compound, theory, remark, reaction entropy at 298 K and 1 bar [J/(mol K)], zero-point contribution to the reaction enthalpy [kJ/mol]
insertion W(CH3)6(g) + SiCl2(g) → W(SiCl2CH3)(CH3)5(g), ωB97X-D3(BJ), -, -179.2, 9.4
the gas-phase protolysis Ta(CH3O)3(NH2)2 + NH3 → Ta(CH3O)2(NH2)3 + CH3OH, ωB97X-D3(BJ), -, 15.1, 0.1
the gas-phase ligand exchange RuH2(O)F2 + AlH3 → RuH3(O)F + AlH2F, ωB97X-D3(BJ), "a species has a lower, rearranged form", 13.7, 5.5
gas-phase oxidative-addition pathway from RhH(CO)3 + H2S to RhH2(SH)(CO)3, ωB97X-D3(BJ), the path may end in a higher isomer of the product, -154.6, 10.6
formation of MoOBr4 and N2 from MoBr4 and N2O by gas-phase O-atom transfer, ωB97X-D3(BJ), -, -10.7, -5.8
the gas-phase ligand exchange WOF4 + SiH2I2 → WOF3I + SiH2FI, ωB97X-D3(BJ), -, 17.7, 0.6
gas-phase ligand exchange between SiHCl3 and In(CH3)3 to form SiCl3CH3 and InH(CH3)2, ωB97X-D3(BJ), -, -14.8, -1.9
gas-phase ligand exchange between InF3 and SiCl4 to form InClF2 and SiCl3F, ωB97X-D3(BJ), -, 18.4, 1.7